Simulation summary

Q: What does r2SCAN+rVV10 give for one Ca atom on free-standing pristine monolayer 1H-WSe2 (where it lands) (remark: the spin state depends on the k-mesh)?
A: The Hirshfeld moment of Ca is 0.67 μB and the net spin moment is 0 μB.